First-principles data

formula & symmetry & case & method & remark & formation energy E_f [eV] \\
\hline
Nb₃S₄ & No. 176 & neutral Cᵢ, in the niobium-rich limit, using a cell of 28 atoms & LDA & doubtful: it includes the strain energy of another functional's geometry & 2.69 \\
Al₃AuCo & No. 156 & neutral V_Al (11-fold site), relative to the pure elements, supercell of 30 atoms & PET-MAD-S 1.6 (machine-learned potential) & - & 2.16 \\
NaLi3S2 & Fd-3m & neutral F interstitial, 24-atom cell, from the pure elements & optB88-vdW & doubtful: it includes the strain energy of another functional's geometry & -2.44 \\
Ta6CN2 & P-31m & neutral N vacancy, 27-atom cell, from the pure elements & GGA-PBE & - & 3.31 \\
orthorhombic B₂Os & No. 59 & neutral Hᵢ, in the boron-rich limit, using a cell of 24 atoms & GGA-PBE & - & 1.78 \\
Cr₂MnS₄ & No. 227 & neutral Cr_Mn, relative to the pure elements, supercell of 28 atoms & GGA-PBEsol & - & 0.75 \\
Al₂GaSb₃ & No. 156 & neutral V_Ga (site 2 of 2), relative to the pure elements, supercell of 36 atoms & r²SCAN & doubtful & 2.62 \\
GeSb₂Se₄ & No. 160 & neutral Se_Sb (site 1 of 2), relative to the pure elements, supercell of 28 atoms & rev-vdW-DF2 & - & 1.34 \\
Hf₄SnZr₃ & No. 25 & neutral V_Zr (site 3 of 3), relative to the pure elements, supercell of 32 atoms & GGA-PBE & doubtful: it includes the strain energy of another functional's geometry & 1.47 \\
InN₃Sc₂ & No. 71 & neutral V_In, relative to the pure elements, supercell of 30 atoms & PET-OMat-S (machine-learned potential) & - & 4.19 \\
ThGaSi & I-4m2 & neutral Si-on-Ga antisite, 30-atom cell, from the pure elements & PET-MAD-S 1.6 (machine-learned potential) & - & 0.16 \\
osbornite (NTi) & - & neutral Hᵢ, in the titanium-rich limit, using a cell of 32 atoms & SevenNet-0 (machine-learned potential) & - & 2.14 \\
C₃Si₂ & No. 160 & neutral V_Si (site 1 of 4), in the silicon-rich limit, using a cell of 40 atoms & SevenNet-l3i5 (machine-learned potential) & - & 4.62 \\
GeHgSb₂Te₅ & No. 156 & neutral Oᵢ, relative to the pure elements, supercell of 36 atoms & GGA-PBEsol & doubtful: it includes the strain energy of another functional's geometry & -0.96 \\
Ge6Si & C2/m & neutral Ge vacancy (site 2 of 6), 56-atom cell, Ge-rich & MACE-MPA-0 (machine-learned potential) & - & 1.69 \\
MgCdSSe & P3m1 & neutral S-on-Se antisite, 36-atom cell, from the pure elements & PET-MAD-S 1.6 (machine-learned potential) & - & -0.27 \\
WMoSe2Te2 & P-6m2 & neutral Te-on-Se antisite, 24-atom cell, from the pure elements & r2SCAN+rVV10 & doubtful: it includes the strain energy of another functional's geometry & 0.64 \\
InN₅Sc₂Y₂ & No. 12 & neutral Y_Sc, relative to the pure elements, supercell of 30 atoms & PET-OMAD-S (machine-learned potential) & - & 0.46 \\
N₄Nb₂TaTi & No. 156 & neutral V_N (next to 3 Nb and 3 Ta), relative to the pure elements, supercell of 32 atoms & GGA-PBEsol & - & 4.64 \\
rhombohedral graphite (C) & R-3m & neutral H interstitial, under -0.75% of biaxial strain in the (0001) plane, 32-atom cell, from the pure elements & r²SCAN & doubtful: it includes the strain energy of another functional's geometry & 1.66 \\
Ge₂SiSn₃ & No. 156 & neutral V_Ge (next to 1 Ge and 3 Si), relative to the pure elements, supercell of 24 atoms & PET-OMAD-S (machine-learned potential) & - & 1.33 \\
S₃SeW₂ & No. 156 & neutral Wᵢ, 24-atom supercell at +1% equibiaxial strain parallel to (0001), pure elements as reservoirs & PBE+D3(BJ) & doubtful: the cells may differ in a second way, such as a distortion that only some of them made, so their differences needn't come from the stated change & 4.03 \\
C₆Si₅Ti & No. 156 & neutral V_C (site 1 of 6), relative to the pure elements, supercell of 48 atoms & PET-OMat-S (machine-learned potential) & - & 1.70 \\
Ge₃Ti₅ & No. 193 & neutral V_Ti (8-fold site), in the titanium-rich limit, using a cell of 32 atoms & PET-MAD-S 1.6 (machine-learned potential) & - & 2.42 \\